Calculated properties

## InSbSe3 in Pnma, (100) surface, 10.1 Å film
PBEsol results
ionization energy: 5.62 eV

## L10 VIr, Mo_V defect, 1 in 16
HSE06 results
average DOS within approximately ±0.4 eV of the Fermi level: 0.673 states/eV per atom

## cubic LaPt in Fm-3m, no. 225, (110)-oriented surface, 16.8 Å film
vdW-DF-cx results
computed VBM–CBM gap: 0.00 eV
measured: bulk LaPt (Cmcm): band gap = 0 eV (a metal, no gap)

## trigonal Y₃PtZn₂ in P-3m1, no. 164
PET-OMAD-S (machine-learned potential) results
G_VRH: 35.23 GPa
isotropic Young's modulus in the Voigt–Reuss–Hill (VRH) scheme: 92.30 GPa
elastic tensor component C11: 133.4 GPa
elastic tensor component C12: 61.61 GPa
elastic tensor component C13: 48.76 GPa
elastic tensor component C33: 144.1 GPa

## tetragonal La₂Rh₃AuGa₄ in P-4m2, no. 115, neutral Va_Rh defect (4-fold site), 30-atom cell
r2SCAN+SOC results
average DOS within approximately ±0.4 eV of the Fermi level: 0.650 states/eV per atom

## Mn7Fe9 in Pm-3m, Mo substituting for Fe (next to 8 Fe), 1 in 18
r²SCAN results
remark: doubtful: it includes the strain energy of another functional's geometry
substitution energy E_sub: -0.12 eV

## AgAu3Cu2Ga4 in Amm2
LDA results
remark: doubtful: it includes the strain energy of another functional's geometry
alloy formation enthalpy from the I4mm parent compounds Ag₂CuGa₂ and Au₂CuGa₂: -12.83 meV atom⁻¹

## monoclinic Au₃In₂Sn in P2₁/m, no. 11, (010)-oriented surface, 5.8 Å film
PBEsol results
average nearest-neighbour interatomic distance: 2.728 angstrom
slab thickness d between the centres of the outermost atoms: 3.965 angstrom
separation of the closest pair of atoms: 2.695 angstrom

## 3R-TaSe₂ in R3m, no. 160, In_Ta defect, 25% In
MS2 results
average DOS within approximately ±0.4 eV of the Fermi level: 0.364 states/eV per atom

## orthorhombic WVO₄ in Pmn2₁, no. 31, (100)-oriented surface, 5.6 Å film
HSE06 results
ionization energy: 5.19 eV

## Heusler MnRu₂Ga, Pb_Ga defect, 1 in 8
PBEsol+DMFT results
remark: not the ground state
largest local d moment surviving at long times in the paramagnet: 3.013 μB
maximum short-time (τ = 0) d-shell moment: 3.304 μB

## tetragonal NaLiTi₂Ir₂Sn₂ in P-4m2, no. 115
MACE-MPA-0 (machine-learned potential) results
cell volume per atom: 16.3 Å³ per atom

## cubic RbK₂Bi in Fm-3m, no. 225, Sr_Rb defect, 1 in 8
r²SCAN results
remark: doubtful: the moment doesn't fit the electron count, so bands are partly filled on this k-mesh
net μ_spin per cell: 0.750 μB
largest single-site spin moment (m_max): 0.045 μB

## tetragonal Sc₄ZrAg in P4/mmm, no. 123
PBEsol results
formation energy: -0.07 eV per atom

## rhombohedral Hf₆CN₅ in R-3, no. 148, neutral C_N defect (site 2 of 3), 48-atom cell
PBEsol results
average DOS within approximately ±0.4 eV of the Fermi level: 0.231 states/eV per atom

## hexagonal Ru₅Ni₃ in P-6m2, no. 187, Ag_Ru defect (site 2 of 3), 20% Ag
HSE06 results
average DOS within approximately ±0.4 eV of the Fermi level: 0.748 states/eV per atom